Simulation summary

| Crystal | System | Method | Remark | Size of the quadrupole coupling C_Q of ²H, mean over the 8 sites where it's bonded to 1 In and 1 Zn [MHz] | Mean ²H abs(C_Q), 5 sites bonded to 2 Zn [MHz] |
|---|---|---|---|---|---|
| amorphous In-Ga-Zn oxide (In:Ga:Zn = 2:1:2) | H on metal at interstitial H (charge -1) | LAK on r²SCAN geometries | such values missed their lab check, which had only other elements; a learned potential made the glass; some sites aren't minima in HSE06; some sites include a lasting rearrangement of the glass; most sites probably have a lower form | 0.054 | 0.059 |